Relaxed structures from a DFT study of a single Ag adatom on monolayer 1T-PtS2

They can include metastable forms and reference structures, such as a clean host or a free molecule. Learned potentials proposed many of the starting structures, and made any amorphous part.

A clean slab (16 Pt and 32 S atoms), relaxed in r2SCAN+rVV10:
48
Lattice="14.0936 0 0 7.0468 12.2054 0 0 0 18" pbc="T T F"
S 3.523 2.034 2
S 7.047 2.034 2
S 10.57 2.034 2
S 14.094 2.034 2
S 5.285 5.086 2
S 8.809 5.086 2
S 12.332 5.086 2
S 15.855 5.086 2
S 7.047 8.137 2
S 10.57 8.137 2
S 14.094 8.137 2
S 17.617 8.137 2
S 8.809 11.188 2
S 12.332 11.188 2
S 15.855 11.188 2
S 19.379 11.188 2
Pt 0 0 3.246
Pt 3.523 0 3.246
Pt 7.047 0 3.246
Pt 10.57 0 3.246
Pt 1.762 3.051 3.246
Pt 5.285 3.051 3.246
Pt 8.809 3.051 3.246
Pt 12.332 3.051 3.246
Pt 3.523 6.103 3.246
Pt 7.047 6.103 3.246
Pt 10.57 6.103 3.246
Pt 14.094 6.103 3.246
Pt 5.285 9.154 3.246
Pt 8.809 9.154 3.246
Pt 12.332 9.154 3.246
Pt 15.855 9.154 3.246
S 1.762 1.017 4.492
S 5.285 1.017 4.492
S 8.809 1.017 4.492
S 12.332 1.017 4.492
S 3.523 4.069 4.492
S 7.047 4.069 4.492
S 10.57 4.069 4.492
S 14.094 4.069 4.492
S 5.285 7.12 4.492
S 8.809 7.12 4.492
S 12.332 7.12 4.492
S 15.855 7.12 4.492
S 7.047 10.171 4.492
S 10.57 10.171 4.492
S 14.094 10.171 4.492
S 17.617 10.171 4.492

A clean slab (16 Pt and 32 S atoms), relaxed in rev-vdW-DF2:
48
Lattice="14.2044 0 0 7.1022 12.3013 0 0 0 18.1415" pbc="T T F"
S 3.551 2.05 2.026
S 7.102 2.05 2.026
S 10.653 2.05 2.026
S 14.204 2.05 2.026
S 5.327 5.126 2.026
S 8.878 5.126 2.026
S 12.429 5.126 2.026
S 15.98 5.126 2.026
S 7.102 8.201 2.026
S 10.653 8.201 2.026
S 14.204 8.201 2.026
S 17.756 8.201 2.026
S 8.878 11.276 2.026
S 12.429 11.276 2.026
S 15.98 11.276 2.026
S 19.531 11.276 2.026
Pt 0 0 3.272
Pt 3.551 0 3.272
Pt 7.102 0 3.272
Pt 10.653 0 3.272
Pt 1.776 3.075 3.272
Pt 5.327 3.075 3.272
Pt 8.878 3.075 3.272
Pt 12.429 3.075 3.272
Pt 3.551 6.151 3.272
Pt 7.102 6.151 3.272
Pt 10.653 6.151 3.272
Pt 14.204 6.151 3.272
Pt 5.327 9.226 3.272
Pt 8.878 9.226 3.272
Pt 12.429 9.226 3.272
Pt 15.98 9.226 3.272
S 1.776 1.025 4.518
S 5.327 1.025 4.518
S 8.878 1.025 4.518
S 12.429 1.025 4.518
S 3.551 4.101 4.518
S 7.102 4.101 4.518
S 10.653 4.101 4.518
S 14.204 4.101 4.518
S 5.327 7.176 4.518
S 8.878 7.176 4.518
S 12.429 7.176 4.518
S 15.98 7.176 4.518
S 7.102 10.251 4.518
S 10.653 10.251 4.518
S 14.204 10.251 4.518
S 17.756 10.251 4.518

A clean slab (16 Pt and 32 S atoms), relaxed in PBEsol:
48
Lattice="14.1428 0 0 7.0714 12.248 0 0 0 18.0628" pbc="T T F"
S 3.536 2.041 2.041
S 7.071 2.041 2.041
S 10.607 2.041 2.041
S 14.143 2.041 2.041
S 5.303 5.103 2.041
S 8.839 5.103 2.041
S 12.375 5.103 2.041
S 15.911 5.103 2.041
S 7.071 8.165 2.041
S 10.607 8.165 2.041
S 14.143 8.165 2.041
S 17.678 8.165 2.041
S 8.839 11.227 2.041
S 12.375 11.227 2.041
S 15.911 11.227 2.041
S 19.446 11.227 2.041
Pt 0 0 3.257
Pt 3.536 0 3.257
Pt 7.071 0 3.257
Pt 10.607 0 3.257
Pt 1.768 3.062 3.257
Pt 5.303 3.062 3.257
Pt 8.839 3.062 3.257
Pt 12.375 3.062 3.257
Pt 3.536 6.124 3.257
Pt 7.071 6.124 3.257
Pt 10.607 6.124 3.257
Pt 14.143 6.124 3.257
Pt 5.303 9.186 3.257
Pt 8.839 9.186 3.257
Pt 12.375 9.186 3.257
Pt 15.911 9.186 3.257
S 1.768 1.021 4.474
S 5.303 1.021 4.474
S 8.839 1.021 4.474
S 12.375 1.021 4.474
S 3.536 4.083 4.474
S 7.071 4.083 4.474
S 10.607 4.083 4.474
S 14.143 4.083 4.474
S 5.303 7.145 4.474
S 8.839 7.145 4.474
S 12.375 7.145 4.474
S 15.911 7.145 4.474
S 7.071 10.207 4.474
S 10.607 10.207 4.474
S 14.143 10.207 4.474
S 17.678 10.207 4.474
